Computed values

PBEsol ΔSCF on r2SCAN+rVV10 geometries gives a Br atom (in Br3Si; bonded to Si, and to Al of the surface; one of 3 alike) of reacted SiBr4 (split into Br3Si (on Al and O) and Br (on Al)) on bare α-Al2O3 (0001) substrate (θ = 0.73 nm⁻²) (remark: its lab check passed, but had no case like this; other products may be lower) an E_B(Br 3d5/2) (adsorbate-free surface E_vac = 0, calibrated to one experimental line) of 75.18 eV.